Computed values

[SevenNet-0 (machine-learned potential)] bcc calcium: stiffness matrix element C11 = 15.37 GPa, stiffness matrix element C12 = 18.91 GPa, stiffness matrix element C44 = 11.92 GPa